First-principles data

Al(CH3)2(ads) on Al-terminated CuAl2(001), θ phase / r2SCAN+rVV10//rev-vdW-DF2 (remark: the same calculation in rev-vdW-DF2 missed its lab check) / formation energy (reference species: Al(s), CH4(g), H2(g)): 0.75 eV
polar orthorhombic (Pca21) ZrO2 with Ta on 3.12% of the cation sites and N on 1.56% of the anion sites, stress-free, one quasi-random Zr31TaO63N cell, single domain, axis 1 the long one and 3 along the polarization as counted from fluorite / LDA (remark: not checked against measurements) / C44: 87 GPa / C55: 94 GPa / C66: 131 GPa
gas-phase dissociative ionization e⁻ + SiMe(NHMe) → SiMe⁺ + NHMe + 2 e⁻ / r2SCAN-D4//ωB97X-D3(BJ) (remark: not checked against measurements) / minimum energy thermochemically required for the reaction at 0 K: 11.25 eV
N segregant at the O-terminated Ir(111)/SiO2(0001) coincidence interface (SiO2 as α-quartz), 1 solute per 0.83 nm², 13:4 surface unit cell match, twist angle 13.9°, SiO2 strain -0.4% and -0.4% / PBEsol (remark: the same calculation in r2SCAN missed its lab check; an idealized interface, with no sites tried inside the SiO2; the partner has distorted; the fracture surfaces are metastable; the bare oxygen-rich face may have a lower form) / change in ideal work of separation per segregant atom, Rice-Wang thermodynamic model, segregant on the Ir fracture surface (negative if embrittling): -1.18 eV
electron-impact cracking of MnH(CO)2 gas to Mn(CO)2⁺ + H + 2e⁻ / r2SCAN-D4//ωB97X-D3(BJ) (remark: not checked against measurements; a ground state's spin is unsure) / minimum energy thermochemically required for the reaction at 0 K: 9.16 eV
bare Si(100)-p(2×2) surface with asymmetric dimers, one impact of a neutral 25 eV Ar atom, at normal incidence, aiming point 0.1 Å from the highest Si atom, line of incidence 0.10 Å from surface Si and 1.82 Å from Si at a depth of 1.4 Å, substrate at 0 K, when the force on the projectile peaks / RPBE on r2SCAN geometries (remark: not checked against measurements; one trajectory, not a mean) / E_pot − E_pot(slab at rest, projectile at ∞): 10.27 eV
Ti at the coincidence interface of Cu(111) with Al-terminated α-Al2O3(0001), most stable site, one solute atom per 0.72 nm², matched at 13:4 surface cells, rotated by 13.9°, Al2O3 strained by -4.2% and -4.2% / r2SCAN (remark: an idealized interface, with no sites tried inside the Al2O3) / shortest Ti-O distance from the solute: 1.91 angstrom / shortest Ti-Cu distance from the solute: 2.37 angstrom / Bader charge on the Ti solute atom: 1.75 e / Hirshfeld magnetic moment of the Ti solute: 0.50 Bohr magnetons / V_Vor(Ti solute): 11.7 Å^3
layer of adsorbed CH on Si-terminated hexagonal MoSi2(10-11), in-plane cell area 1.07 nm² / rev-vdW-DF2 (remark: the surface itself rearranges) / work function Φ at 7.5 nm⁻²: 3.99 eV / mean atoms-in-molecules (Bader) net charge per adsorbate at 7.5 per square nanometre: -1.77 e / work function Φ at 9.4 nm⁻²: 3.71 eV / mean atoms-in-molecules (Bader) net charge per adsorbate at 9.4 per square nanometre: -1.76 e / work function Φ at 12.2 nm⁻²: 4.12 eV / mean atoms-in-molecules (Bader) net charge per adsorbate at 12.2 per square nanometre: -1.76 e
gaseous GeH2(OH), name: dihydrido(hydroxo)germanium / binary-encounter-Bethe (BEB) theory on Hartree-Fock orbitals with an ωB97M-V threshold (remark: not checked against measurements) / Maxwell-averaged electron ionisation rate coefficient ⟨σv⟩ at Te = 2 eV: 2.5e-16 m³/s / Maxwell-averaged electron ionisation rate coefficient ⟨σv⟩ at Te = 3 eV: 1.6e-15 m³/s / Maxwell-averaged electron ionisation rate coefficient ⟨σv⟩ at Te = 5 eV: 9.1e-15 m³/s / Maxwell-averaged electron ionisation rate coefficient ⟨σv⟩ at Te = 10 eV: 4.3e-14 m³/s
otherwise clean Si(001)-(2×1) with the first atom dimerised to one C atom, reaction Cl* + H* → HCl(g) (recombinative desorption) at neighbouring atoms of two dimers in one row (Si-Cl and Si-H), A = 2.36 nm² per surface cell / rev-vdW-DF2//r2SCAN+rVV10 (remark: r2SCAN+rVV10 missed its lab check on barriers; no saddle was found) / forward barrier from the beginning of the reaction path: 2.28 eV / overall energy barrier including desorption (largest rise from any state to a later one): 2.32 eV
Si40O40N18C10H14 model of amorphous SiOCN with 11 at.% hydrogen, reaction Si-C + H2O → Si-OH + H-C of one molecule with one Si-C bond, one representative 1.88 Å bond forming angles of 106°, 106° and 129° at C, with 2 O, 1 N and 1 C substituents on the attacked Si and 2 H and 2 Si on the leaving C / PBE0-D3(BJ) on r2SCAN+rVV10 geometries (remark: barely checked against measurements; the glass is a bond-switching model; probably about 0.2 eV too low, to judge by coupled cluster on molecules) / TS energy (relative to the isolated molecule and bare glass): 1.74 eV / transition-state energy above the molecule's lowest state beside the bond: 2.08 eV
amorphous Ga-Zn mixed oxide with a molar Ga-to-Zn ratio of 5:1, O atom (bonded to 2 Ga and 1 Zn at 1.82 to 1.91 Å), pristine, quenched model 1 / r2SCAN (remark: such values missed their lab check; a learned potential made the glass) / ¹⁷O quadrupolar coupling constant C_Q: 5.83 MHz / electric field gradient asymmetry parameter: 0.52
unsupported 6-cation-layer HfO2 (001) slab cleaved from the antipolar Pbca phase, indexed with a = 10.0 Å, b = 5.2 Å, c = 5.0 Å, no adsorbates / one-shot HSE06 on r2SCAN+rVV10 orbitals and geometries (remark: not checked against measurements; the k-mesh can miss a band edge) / mean ionization potential (IP) of the top and bottom surfaces: 7.84 eV / electron affinity χ (two-surface average): 2.62 eV / calculated band-gap energy (counting any surface states): 5.2 eV
LuGe2 [Cmcm] / RPBE (remark: not checked against measurements) / total Fermi surface area, summed over both spins: 23.3 Å⁻² / Fermi velocity averaged over the Fermi surface: 8.49 ×10⁵ m/s / N(EF): 0.391 states/(eV atom)
InGaZnO4 in the amorphous state, O atom (neighbours Ga at 1.86 Å (which has 4 O), Zn at 1.97 Å (3 O), In at 2.06 Å (5 O); 2.23 Å from the defect) at an O vacancy (charge 0; the missing O was bonded to 2 Ga and 1 Zn; nearest metals In at 2.1 Å, Zn at 2.1 Å, Ga at 2.2 Å, Ga at 2.9 Å and In at 3.2 Å) / r2SCAN ΔSCF (remark: not checked against measurements; a learned potential made the glass) / ΔEB(O 1s) with respect to the pristine-film O average: 0.13 eV
free-standing ZrO2 slab (parent phase: polar orthorhombic Pca21, orientation: (111), cation layers: 3), c is the polar axis, no adsorbates, in-plane lattice allowed to relax, areas and surface polarity labels refer to the as-cut slab / r2SCAN+rVV10 (remark: not checked against measurements; the film left that phase as it relaxed, and what it became depends on the search) / cation Bader charge averaged over cation layer 1 (layer 1 at the positive polar face): 2.67 e / cation Bader charge averaged over cation layer 2 (layer 1 at the positive polar face): 2.68 e / cation Bader charge averaged over cation layer 3 (layer 1 at the positive polar face): 2.67 e